{"compound": "TiTaWMo", "space_group": "Cmm2", "method": "SevenNet-l3i5 (machine-learned potential)", "formation energy [eV/atom]": -0.10}
{"compound": "Rb₁₂IClBr₁₀", "space_group": "C2/m", "method": "PET-MAD-S 1.6 (machine-learned potential)", "formation energy [eV/atom]": -2.06}
{"compound": "full-Heusler AlCo₂Cr", "method": "optB86b-vdW", "remark": "doubtful: it includes the strain energy of another functional's geometry", "formation energy [eV/atom]": -0.23}
{"compound": "wurtzite gallium(III) phosphide", "method": "GGA-PBEsol", "formation energy [eV/atom]": -0.40, "measured": "GaP (sphalerite, F-43m): formation enthalpy = -0.54 eV/atom (298 K, from cell with black phosphorus, emf)"}
{"compound": "C15 Ni₂Hf", "space_group": "Fd3̄m", "method": "GGA-PBE", "formation energy [eV/atom]": -0.48}
{"compound": "VTaO₅", "space_group": "P2₁/m", "method": "vdW-DF2", "remark": "doubtful: it includes the strain energy of another functional's geometry", "formation energy [eV/atom]": -2.83}
{"compound": "MgSiO3", "space_group": "C2/m", "method": "LAK", "remark": "doubtful: it includes the strain energy of another functional's geometry", "formation energy [eV/atom]": -3.07, "measured": "MgSiO3 (enstatite, Pbca): formation enthalpy = -1548.9 kJ/mol (298 K)"}
{"compound": "YBr", "space_group": "P-3m1", "method": "rVV10", "formation energy [eV/atom]": -1.38}